According to r2SCAN+rVV10, AgBrCl2Pb (P2_1/m, #11) has an atomic volume of 26.5 Å^3/atom.